Calculations on a substitutional I impurity at the Br site in a sheet of C3NH5Br (doped with 16.7% iodine) with sX-LDA (remark: doubtful: the cell isn't fully relaxed) yield an E_vac − E_VBM of 7.16 eV.
With hybrid DFT (HSE06), we obtain for an atomically thin sheet of PbMn2Br6 an E_vac − E_VBM of 7.51 eV.
With DFT (r2SCAN), we obtain for an atomically thin sheet of BeSe an E_vac − E_VBM of 6.07 eV.
Calculations on an atomically thin sheet of ZrGeSSe3 (No. 36) (2 layers thick) with vdW-DF3-opt1 yield an E_vac − E_VBM of 5.22 eV.
Calculations on the (010) surface of Cs2PbSbH (No. 11) (thickness t = 13.9 Å) with hybrid DFT (HSE06) (remark: doubtful: the run may have ended in a false, metastable or unconverged electronic or spin state) yield an E_vac − E_VBM of 3.06 eV.
Calculations on an atomically thin sheet of ordered WS1.4Se0.6 with hybrid DFT (HSE06) (remark: doubtful) yield an E_vac − E_VBM of 5.75 eV.
With DFT (r2SCAN), we obtain for the (10-10) surface of LiGaPb2O6 (No. 162) (thickness t = 9.3 Å) an E_vac − E_VBM of 6.57 eV.
Calculations on the (100) surface of BaZnO2 (No. 33) (thickness t = 15.8 Å) with DFT (r2SCAN) yield an E_vac − E_VBM of 2.63 eV.
Calculations on the (0001) surface of MgMn2F6 (No. 148) (thickness t = 20.3 Å) with r²SCAN+rVV10 (remark: doubtful: the cell's symmetry or starting geometry may have kept it from a lower structure) yield an E_vac − E_VBM of 6.66 eV.
Calculations on the (100) surface of Bi2Te2Se (No. 11) (thickness t = 12.3 Å) with DFT (LDA) yield an E_vac − E_VBM of 5.20 eV.
With r²SCAN+D4, we obtain for the (101) surface of BaIn2Te4 (No. 125) (thickness t = 8.1 Å) an E_vac − E_VBM of 5.37 eV.
Calculations on the (100) surface of NaLiTe (No. 129) (thickness t = 9.0 Å) with r²SCAN+rVV10 yield an E_vac − E_VBM of 4.66 eV.
With HISS+SOC, we obtain for the (010) surface of CsI2Br (Pnma) (13.1 Å film) an E_vac − E_VBM of 6.54 eV.
Calculations on the (100) surface of BaGaSbF (No. 129) (thickness t = 9.6 Å) with DFT (r2SCAN) yield an E_vac − E_VBM of 3.51 eV.
Calculations on the (010) surface of ordered Mg0.25Zn0.75S (No. 8) (thickness t = 3.8 Å) with hybrid DFT (HSE06) yield an E_vac − E_VBM of 7.10 eV.
With TASK, we obtain for a (111) slab of Cs2ThI6 (thickness: approx. 14 Å, indexing: ordered cell, substitution: Br for outermost I) an E_vac − E_VBM of 6.09 eV.
With DFT (PBEsol), we obtain for the (010) surface of Pb6Se5 (No. 12) (thickness t = 12.6 Å) an E_vac − E_VBM of 4.39 eV.
Calculations on the (11-20) surface of MgZn3Te4 (P3m1) (6.5 Å film) with DFT (PBEsol) yield an E_vac − E_VBM of 5.55 eV.
Calculations on a neutral Cl-site vacancy (2-fold site) in a sheet of AgAuCl4 (periodic cell with 36 atoms) with DFT (r2SCAN) (remark: doubtful) yield an E_vac − E_VBM of 6.98 eV.
Calculations on the (110) surface of BaGeAs2 (No. 122) (thickness t = 13.2 Å) with DFT (PBEsol) yield an E_vac − E_VBM of 3.88 eV.
Calculations on the (010) surface of HfVO4 (No. 14) (thickness t = 7.7 Å) with HISS yield an E_vac − E_VBM of 7.47 eV.
With TASK, we obtain for the (001) surface of LaGaSe2 (No. 63) (thickness t = 8.4 Å) an E_vac − E_VBM of 3.43 eV.
Calculations on Si substituting for Sb (site 2 of 4) in a sheet of Sb4Se3Te3 (1 in 8) with DFT (r2SCAN) (remark: doubtful) yield an E_vac − E_VBM of 4.94 eV.
With DFT (LDA), we obtain for the (001) surface of Rb2CdCl2Br2 (No. 139) (thickness t = 8.4 Å) an E_vac − E_VBM of 6.05 eV.